Br2 Cr1 I1 [C2, no. 5], NSP calculation by DFT (r2SCAN) (remark: doubtful: it includes the strain energy of another functional's geometry) -> energy difference ΔE relative to the ferromagnetically initialised solution 2417 meV per Cr atom